When a (100)-oriented surface of Sc5Sb4S (space group I4/mmm, No. 139) (6.0 Å film) is calculated with PBEsol, the work function Φ is 4.02 eV.